First-principles data

At the DFT (r2SCAN) level, Bi3O7Si [P6_3] shows a magnetization M of 0.09 μ_B/atom.
According to DFT (r2SCAN), WMnPt4 [P4/mmm] has a magnetization M of 0.00 μ_B/atom.
At the DFT (r2SCAN) level, FeGaMnTi [F-43m] shows a magnetization M of 1.06 μ_B/atom.
According to r2SCAN+rVV10, Ba2MnZrS5 [Cmc21] has a magnetization M of 0.00 μ_B/atom.
At the r2SCAN+U+rVV10 level, Ca3VBr8 [R-3m] shows a magnetization M of 0.00 μ_B/atom.
According to r2SCAN+U, BaCrNa2O4 [I-42m] has a magnetization M of 0.00 μ_B/atom.
According to r2SCAN+U+rVV10, cesium vanadium trichloride [P6_3/mmc] has a magnetization M of 0.00 μ_B/atom.
At the DFT (r2SCAN) level, Ce3Ni2Si8 [Cmmm] shows a magnetization M of 0.00 μ_B/atom.
According to r2SCAN+U, Co3F12NiTl2 [C2/m] has a magnetization M of 0.17 μ_B/atom.
According to r2SCAN+U, FeMgO4Sc [Imma] has a magnetization M of 0.00 μ_B/atom.
At the r2SCAN+rVV10 level, Cl8Ga2Tl [C2/m] shows a magnetization M of 0.00 μ_B/atom.
At the r2SCAN+rVV10 level, CeCsSe2 [P6_3/mmc] shows a magnetization M of 0.00 μ_B/atom.
According to DFT (r2SCAN), Heusler TiMnCo2 [Fm-3m] has a magnetization M of 1.25 μ_B/atom.
According to r2SCAN+rVV10, Cl6KPu2 [P-31m] has a magnetization M of 1.22 μ_B/atom.
According to DFT (r2SCAN), Cr2AlC MAX phase [P63/mmc] has a magnetization M of 0.00 μ_B/atom.
According to r2SCAN+rVV10, CsMnS3Zr [Cmcm] has a magnetization M of 0.67 μ_B/atom.